Calculated properties

When Li2BeH4 in R-3 is calculated with DFT (r2SCAN), the volumetric mass density is 0.71 g cm⁻³, the energy above the lowest-energy combination of other phases is 24 meV per atom and the cohesive energy of the solid is 2.66 eV/atom.

When L12 ScPt3 in Pm-3m is calculated with DFT (r2SCAN), the volumetric mass density is 16.63 g cm⁻³, the energy above the lowest-energy combination of other phases is -134 meV per atom, the cohesive energy of the solid is 6.39 eV/atom and the density of states at the Fermi level is 0.73 per eV per atom.

When HoPdSi in Pnma is calculated with DFT (PBE), the volumetric mass density is 8.86 g cm⁻³, the energy above the lowest-energy combination of other phases is 20 meV per atom and the density of states at the Fermi level is 0.50 per eV per atom.

When KZnCrO₃ in R3m is calculated with DFT (r2SCAN), the volumetric mass density is 4.73 g cm⁻³, the energy above the lowest-energy combination of other phases is 24 meV per atom and the cohesive energy of the solid is 4.34 eV/atom.